| Formula | Space group | Case | Theory | Result |
|---|---|---|---|---|
| Pd<sub>2</sub>Mg<sub>3</sub>Ca<sub>2</sub> | C2/m, #12 | +2% biaxial strain in the (001) plane | DFT-r2SCAN | d<sub>max</sub> from Ca to its first coordination shell 3.772 Å; lattice strain Δd/d<sub>0</sub> of the (001) planes -1.915 % |
| Ca2RhNiZn | Imm2 | - | DFT-r2SCAN | d<sub>max</sub> from Ca to its first coordination shell 3.513 Å |
| titanite-type CaGe<sub>2</sub>O<sub>5</sub> | C2/c, #15 | +2% biaxial strain in the (001) plane | DFT-r2SCAN | d<sub>max</sub> from Ca to its first coordination shell 2.492 Å; lattice strain Δd/d<sub>0</sub> of the (001) planes -1.249 % |
| Ba6SrCa2Zn3 | Cmm2 | - | DFT-r2SCAN | d<sub>max</sub> from Ca to its first coordination shell 3.299 Å |